r²SCAN+rVV10 predicts that Cs$_3$PrAc$_2$Se$_6$ (space group C2/m) (remark: 4f levels left out) has a hull distance of 4 meV/atom, a ρ of 5.48 g/cm³ and a formation energy with SOC of -2.061 eV/atom.

DFT-r2SCAN predicts that Cr4Al13Ge4 (space group F-43m) has a bare plasma frequency ω$_{pl}$ of 1.59 eV, a √⟨v_F²⟩ of 2.76 ×10⁵ m/s, a ρλ of 64.5 ×10⁻¹⁶ Ω m² and a transport spin polarisation of 43 %.

r²SCAN+rVV10 gives CsHoCoSe$_3$ (space group Cmcm) a V$_{zz}$(Cs) of 6.08 ×10²¹ V/m², a Cs-site field-gradient asymmetry parameter of 0.62, a magnitude of the Cs quadrupole coupling constant of 0.504 MHz, a highest ν$_{NQR}$(Cs) of 0.104 MHz, a V$_{zz}$(Co) of -1.32 ×10²¹ V/m² and a Co-site field-gradient asymmetry parameter of 0.95.

DFT-r2SCAN gives TlInS$_2$-III a dE_g/dP of -68.7 meV/GPa, a theoretical volumetric deformation potential of the energy gap of 3.67 eV and a modulus of hydrostatic compression of 53.4 GPa.